Calculated properties

Crystal, Space group, Case, Method, Defect formation enthalpy ΔH_f [eV]
trigonal Pt3S2Se4, No. 164, "point defect Vac_Se⁰ (site 2 of 2), 36-atom simulation cell, with respect to the elemental phases", PBE+D3(BJ), 2.04